## tetragonal InAu4Y [P4/mmm, no. 123]
r2SCAN results
interband ε2 (3 eV): 8.9
interband ε2 (5 eV): 5.8

## tetragonal In4NiSc5 [P4/mmm, no. 123]
r2SCAN results
interband ε2 (0.5 eV): 42
interband ε2 (0.75 eV): 29
interband ε2 (1 eV): 21
interband ε2 (1.25 eV): 17
interband ε2 (1.5 eV): 15
interband ε2 (2 eV): 15

## tetragonal Ga4AuPt3Ca2 [P-4m2, no. 115]
r2SCAN results
interband ε2 (0.5 eV): 98
interband ε2 (0.75 eV): 75
interband ε2 (1 eV): 44
interband ε2 (1.25 eV): 25
interband ε2 (1.5 eV): 19
interband ε2 (2 eV): 11

## orthorhombic In4Au4Ca3 [Immm, no. 71]
r2SCAN results
interband ε2 (3 eV): 11
interband ε2 (5 eV): 4.7

## triclinic Pd2BiO4 [P-1, no. 2]
r2SCAN results
interband ε2 (3 eV): 6.1
interband ε2 (5 eV): 9.0

## tetragonal Rh4TmB4 [P4_2/nmc, no. 137]
r2SCAN results
interband ε2 (0.5 eV): 53
interband ε2 (0.75 eV): 39
interband ε2 (1 eV): 24
interband ε2 (1.25 eV): 26
interband ε2 (1.5 eV): 27
interband ε2 (2 eV): 19

## tetragonal Sn3Ir4ScSr2 [P-4m2, no. 115]
r2SCAN results
interband ε2 (0.5 eV): 49
interband ε2 (0.75 eV): 29
interband ε2 (1 eV): 27
interband ε2 (1.25 eV): 24
interband ε2 (1.5 eV): 18
interband ε2 (2 eV): 15

## rhombohedral Al2Sc5 [R-3m, no. 166]
r2SCAN results
interband ε2 (3 eV): 11
interband ε2 (5 eV): 6.5